PBEsol predicts that the Ag-Cu-Sn compound Ag2CuSn [P2_1/m, No. 11] ((001) plane strained biaxially by +1%) has a longest Ag bond length in the first coordination shell of 3.118 Å and a strain along the (001) plane normal of -1.695 %.

r²SCAN predicts that the Ag-Cu-Al compound Ag3CuAl8 [C222, No. 21] has a longest Ag bond length in the first coordination shell of 2.802 Å.

PBE predicts that the Co-Ag-Cu compound Co5AgCu2 [Pm, No. 6] ((100) plane strained biaxially by +0.8%) has a longest Ag bond length in the first coordination shell of 2.645 Å and a strain along the (100) plane normal of -0.733 %.

PBEsol predicts that MgAgCu [Imma] (-1% uniaxial strain along [010]) has a longest Ag bond length in the first coordination shell of 3.077 Å and a mean lateral strain ε_lat of 0.371 %.

r²SCAN gives AgAu2Sn [Pmm2] (+2.4% uniaxial strain along [010]) a longest Ag bond length in the first coordination shell of 3.037 Å and a mean lateral strain ε_lat of -0.994 %.

r²SCAN predicts that silver tin antimonide (Ag12Sn3Sb) [Pmm2, No. 25] (-4.5% [100] uniaxial strain) has a longest Ag bond length in the first coordination shell of 3.193 Å and a mean lateral strain ε_lat of 1.892 %.

PBEsol predicts that the Mo-Ag compound MoAg [Cmmm, No. 65] has a longest Ag bond length in the first coordination shell of 3.412 Å.

r²SCAN gives the Ag-Cu-Al compound AgCuAl2 [Pmm2, No. 25] (+1.5% [001] uniaxial strain) a longest Ag bond length in the first coordination shell of 2.897 Å and a mean lateral strain ε_lat of -0.452 %.

PBEsol predicts that the Ag-Pd-Au-Sn compound AgPd6AuSn4 [C2/m, No. 12] ((001) plane strained biaxially by -2%) has a longest Ag bond length in the first coordination shell of 3.216 Å and a strain along the (001) plane normal of 3.366 %.

PBEsol gives Ag5CuSn2 [Pmm2] (-3% biaxial strain in the (001) plane) a longest Ag bond length in the first coordination shell of 3.140 Å and a strain along the (001) plane normal of 4.584 %.

PBE predicts that AgInAsCl [I212121] has a longest Ag bond length in the first coordination shell of 2.538 Å.

PBE predicts that silver copper mercury iodide (AgCuHgI4) [P222, No. 16] has a longest Ag bond length in the first coordination shell of 2.860 Å.

PBEsol predicts that the Co-Ag-Pd compound Co2AgPd [P2/m, No. 10] (+1% [001] uniaxial strain) has a longest Ag bond length in the first coordination shell of 2.675 Å and a mean lateral strain ε_lat of -0.317 %.

PBEsol gives PtNiAgCu5 [Pmm2] a longest Ag bond length in the first coordination shell of 2.743 Å.

PBE predicts that Ag2PdSn [Pm] (+1.6% uniaxial strain along [100]) has a longest Ag bond length in the first coordination shell of 3.229 Å and a mean lateral strain ε_lat of -0.526 %.

r²SCAN gives the Cu-Ag-Ga-Sn compound Cu4Ag2GaSn [Amm2, No. 38] ((010) plane strained biaxially by +2%) a longest Ag bond length in the first coordination shell of 3.215 Å and a strain along the (010) plane normal of -3.471 %.

r²SCAN gives the Ag-In-Sn compound Ag6InSn [Pmm2, No. 25] a longest Ag bond length in the first coordination shell of 3.091 Å.

PBE predicts that silver copper sulfide (AgCuS2) [P2_1/c, No. 14] ((001) plane strained biaxially by +2.4%) has a longest Ag bond length in the first coordination shell of 2.567 Å and a strain along the (001) plane normal of -2.587 %.

PBEsol predicts that epsilon-Ag3Sn [Pmmn, No. 59] ((001) plane strained biaxially by -1.6%) has a longest Ag bond length in the first coordination shell of 3.044 Å.

PBEsol gives the Ag-Cu-Al compound AgCu2Al [Imm2, No. 44] a longest Ag bond length in the first coordination shell of 2.821 Å.

PBE gives the Ag-In-Sn compound AgInSn [Cm, No. 8] ((010) plane strained biaxially by +1%) a longest Ag bond length in the first coordination shell of 3.160 Å and a strain along the (010) plane normal of -1.222 %.

PBEsol gives silver sulfide [Cmcm, No. 63] (-3% [100] uniaxial strain) a longest Ag bond length in the first coordination shell of 2.597 Å and a mean lateral strain ε_lat of 3.106 %.

PBE gives the W-Ag compound W4Ag [Fmmm, No. 69] ((001) plane strained biaxially by +1.2%) a longest Ag bond length in the first coordination shell of 3.300 Å and a strain along the (001) plane normal of -0.963 %.

PBEsol gives silver copper tin antimonide (Ag6Cu6Sn3Sb) [Pmm2, No. 25] ((001) plane strained biaxially by -4.5%) a longest Ag bond length in the first coordination shell of 3.401 Å and a strain along the (001) plane normal of 7.990 %.